DFT results

## InGaTeS (Ima2)
MACE-MPA-0 (machine-learned potential) results
frequency of the highest optical mode at Γ in the computed cell: 316.7 cm-1

## ε-FeSi-type nickel monosilicide
rMS-RPBEl results
DOS near E_F (about ±0.4 eV): 0.344 states/eV per atom

## ZrSnS3Se (C2/m, monoclinic), neutral S_Sn (next to 6 S), 24-atom cell
r²SCAN results
calculated maximum gap around the Fermi energy: 0.362 eV
calculated occupied-unoccupied gap: 0.362 eV

## Pd3ZnIn2 (P4/mmm, tetragonal), Ni_Pd (next to 4 In, 6 Pd and 4 Zn), 1 in 12
HSE results
remark: doubtful: it includes the strain energy of another functional's geometry
substitution energy: 1.1 eV